MoCo₂Al (Fm3̄m), (110) face, 6.2 Å thin film; PBEsol+DMFT; theoretical VBM–CBM gap 0.00 eV
SrMg₂InSn (I4mm), (100) face, 7.0 Å thin film; HSE06; theoretical VBM–CBM gap 0.00 eV
ordered AlP₀.₇₅As₀.₂₅ (P3m1); HSE06; theoretical direct band gap 2.897 eV
Ag₃Hg₂In₃Te₈ (P4̄), Al on the Hg site (site 1 of 2), substitution level 1/4; r2SCAN; lattice constant a 6.535 angstrom; c-axis length 12.88 angstrom; mean dopant-site bond length (CN = 4) 2.661 angstrom; relative change in volume per atom -0.165 %
Ca₂MgPd₂ (Immm), (100) face, 8.6 Å thin film; PBEsol; specific surface energy 0.98 J m⁻²
Nb₆Mn₃O₁₁ (P3̄m1), neutral Nb interstitial, 40-atom host supercell; r2SCAN+rVV10 (remark: not the ground state; doubtful: the moment doesn't fit the electron count, so bands are partly filled on this k-mesh); net spin magnetic moment per cell 28.62 μB; largest on-site spin moment 4.340 μB
Fr₂ScAgCl₆ (Fm3̄m), (110) face, 14.7 Å thin film; HSE06; E_vac − E_CBM 2.95 eV
Pd2CuAgBr12 (C2/m); vdW-DF2; theoretical VBM–CBM gap 0.00 eV
VIr₂Te₆ (C2/m); N12 (remark: doubtful: it includes the strain energy of another functional's geometry); ΔHf -0.25 eV/atom
Nb₂In (I4/mmm), neutral antisite In on the Nb sublattice, 27-atom supercell, Nb-rich conditions; HSE06 (remark: doubtful: it includes the strain energy of another functional's geometry); ΔEf 0.64 eV
Ti₇Sn₄ (C2/m), Bi on the Sn site (10-fold site), substitution level 1/12; HISS; near-Fermi-level density of states (DOS, window half-width ≈ 0.4 eV) 0.621 states/eV per atom
YRuIrSi2 (I-4m2); PBEsol+DMFT; largest screened d-shell local moment in the paramagnetic phase 0.000 μB; largest instantaneous d-shell magnetic moment 1.410 μB
Ba₂MgSeO₆ (Fm3̄m), (110) face, 11.2 Å thin film; r2SCAN; ionization potential 5.65 eV
La₂CoAlO₆ (R3̄), (112̄0) face, 10.7 Å thin film; r2SCAN+rVV10; E_vac − E_CBM 4.44 eV
MgGe₂O₅ (Pbam); PBEsol; CBM effective mass 0.30 m0
La₄Zn₃Bi₈ (Fmm2), neutral O interstitial, 30-atom supercell, referenced to the pure elements; r2SCAN; ΔEf -2.71 eV
wolframite-type InNbO₄, Zn on the Nb site, substitution level 1/4; MACE-MPA-0+D3(BJ) (machine-learned potential); substitution energy E_sub 9.98 eV
low quartz (SiO₂), (0001) face, 5.5 Å thin film; r2SCAN+rVV10 (remark: doubtful: it includes the strain energy of another functional's geometry); specific surface energy 2.68 J m⁻² [observed: SiO2 (quartz, P3121): mean surface energy = 0.78 J/m² (powder)]
In₂Sb₄Te₉ (Cm); r2SCAN+D3(BJ) (remark: doubtful: the gap is so narrow that the bands may be inverted); CBM effective mass 0.20 m0
Rh2Co3Ni (P3m1); HSE06; net magnetization 1.41 μ_B/atom
Mg₂PdAl (P6₃/mmc), (0001) face, 4.3 Å thin film; mBEEF; near-Fermi-level density of states (DOS, window half-width ≈ 0.2 eV) 0.309 states/eV per atom
BaPbHf₂O₆ (Amm2), In on the Hf site, substitution level 1/6; r2SCAN (remark: doubtful); substitution energy E_sub 8.05 eV
NaSrAs (F-43m); HSE06; CBM effective mass 0.19 m0
Ca₃AuAl₃Ge₂ (P31m), neutral vacancy on the Ca sublattice, 27-atom supercell, referenced to the pure elements; PET-OMat-S (machine-learned potential); ΔEf 2.61 eV
RaAg₂SnSe₄ (I222), neutral antisite Se on the Sn sublattice, 32-atom supercell, referenced to the pure elements; HSE06 (remark: doubtful: it includes the strain energy of another functional's geometry); ΔEf 2.98 eV
Cr₃Co₅ (Cmmm); PBEsol; isotropic aggregate VP 7.327 km s⁻¹; transverse acoustic velocity vT in polycrystalline form 4.146 km s⁻¹; θD from the mean sound velocity 630.9 K
Ag₄Hg₂SiGeS₆Te₂ (Pm); mBJ; theoretical VBM–CBM gap 0.87 eV
HfWS₄ (P2₁); HSE03; theoretical VBM–CBM gap 0.00 eV
CaSn₂BiSb (P2₁/m); BEEF-vdW; theoretical VBM–CBM gap 0.00 eV
CaIrInGa2Al (Pmma); r2SCAN; near-Fermi-level density of states (DOS, window half-width ≈ 0.4 eV) 0.247 states/eV per atom
Sc₃GeS₂ (P3̄m1); PET-OMat-S (machine-learned potential); C44 68.95 GPa; Voigt-Reuss-Hill Poisson ratio ν_VRH 0.281
YSc2ZrSb2 (I4mm), (100) surface, 6.2 Å film; r2SCAN; avg. NN distance rNN 2.973 angstrom; slab thickness between the outermost nuclei 4.774 angstrom; shortest nearest-neighbor distance 2.875 angstrom